Simulation summary

Crystal; Symmetry; System; Method; Result
FeCo₄; I4/m; -; r2SCAN-L; "density of states within about 0.2 eV of the Fermi level 0.824 states/eV per atom; spin polarisation near the Fermi level -69.63 %; largest spin moment on one atom 2.701 μB"
Au₅In₂Sb₂; P3̄m1; (112̄0) surface plane, slab thickness = 4.1 Å; HSE06 hybrid DFT; density of states within about 0.2 eV of the Fermi level 0.284 states/eV per atom
Hf₂CuGe; P2₁/m; (110) surface plane, slab thickness = 9.0 Å; BEEF-vdW; density of states within about 0.2 eV of the Fermi level 1.103 states/eV per atom
Ti₃Ga; -; (111) film, roughly 9 angstroms thick; vdW-DF-cx; density of states within about 0.2 eV of the Fermi level 1.480 states/eV per atom
LaIrGe₂; -; (001) film, ~9 Å thick, outermost Ir replaced by Pt; r2SCAN meta-GGA; density of states within about 0.2 eV of the Fermi level 0.415 states/eV per atom
Fe₅Pt₄Pd; P2/m; (110) surface plane, slab thickness = 4.6 Å; HSE12s; "density of states within about 0.2 eV of the Fermi level 0.287 states/eV per atom; spin polarisation near the Fermi level -0.34 %; largest spin moment on one atom 3.600 μB"
CoNi₄; I4/m; (001) surface plane, slab thickness = 6.9 Å; r2SCAN+rVV10; "density of states within about 0.2 eV of the Fermi level 1.116 states/eV per atom; spin polarisation near the Fermi level -74.42 %; largest spin moment on one atom 2.130 μB"
Ti₃MoPt; Cmcm; (001) surface plane, slab thickness = 8.8 Å; r2SCAN meta-GGA; density of states within about 0.2 eV of the Fermi level 0.734 states/eV per atom